Simulation summary

HSE06 ΔSCF on r2SCAN geometries run on 3C-gallium phosphide, defect pair of an O dopant on a P site and the Ga vacancy, charge -2, atom: P with 3 Ga at 2.31 to 2.32 Å, 2.1 Å from the defect (remark: such values missed their lab check, which had only other elements; one k-point can split like atoms by about 0.3 eV) finished: P 2p core-level shift (CLS) referenced to the ideal bulk crystal = -1.44 eV